Simulation summary

Cs4P3Cl3 in Cm | LDA | electron effective mass 2.11 m_e
MgZn5O6 in Cm | PBE | electron effective mass 0.19 m_e
PbTiBa2O6 in Fm-3m | PBEsol | electron effective mass 0.37 m_e
HfSi4C5 in Cm | PBE | electron effective mass 0.59 m_e
β-silicon nitride in P6_3/m | PW91 | electron effective mass 0.50 m_e [lab value: Si3N4 (amorphous): electron mass 0.5 m_e (film, approximate value)]
Y3TaO7 in C2221 | revTPSS | electron effective mass 1.13 m_e
MoCaPb2O6 in Fm-3m | SCAN | electron effective mass 0.75 m_e
BVO4 in I-4, +1.6% uniaxial strain along [110] | PBE | electron effective mass 2.56 m_e
ilmenite-type lithium tantalate in R-3 | revPBE (remark: doubtful) | electron effective mass 2.76 m_e
YInSc3N5 in R3m | PBE | electron effective mass 0.36 m_e
Al2SeS in R3m, at 4.5 GPa | PBE | electron effective mass 0.39 m_e
Cu3PS3 in R3c | PBEsol | electron effective mass 0.44 m_e
MgH4ZnO4 in P2/m | PBE+D4 | electron effective mass 0.38 m_e
GaBNP in P-6m2, +1% biaxial strain in the (0001) plane | r2SCAN+rVV10 | electron effective mass 0.26 m_e
TiHfPb2O6 in P4mm | r²SCAN (remark: doubtful) | electron effective mass 1.03 m_e
NbTaNa2O6 in C2/c | PW91 (remark: doubtful) | electron effective mass 2.68 m_e
Cs2RbBr3 in I4/mmm | PBEsol | electron effective mass 0.36 m_e
GeSi2N4 in Cc, -2.25% biaxial strain in the (001) plane, other dimensions held | mBJ | electron effective mass 0.64 m_e
Hf2SrBaO6 in P4/mmm, +3% biaxial strain in the (110) plane | PBEsol | electron effective mass 0.46 m_e
Al2Ga4P3As3 in P3m1, +0.5% uniaxial strain along [11-20] | r2SCAN+D3(BJ) | electron effective mass 0.15 m_e
SnCdSe2 in R3m | PBE+SOC | electron effective mass 0.15 m_e
defect chalcopyrite cadmium indium telluride | rSCAN | electron effective mass 0.13 m_e [lab value: electron mass 0.15 m_e (approximate, thermoelectric power)]
matlockite (PbFCl) in P4/nmm, at 2 GPa | PBEsol | electron effective mass 0.40 m_e
WMo3S8 in Imm2, +1.5% uniaxial strain along [001], other dimensions held | GFN1-xTB (tight binding) | electron effective mass 0.80 m_e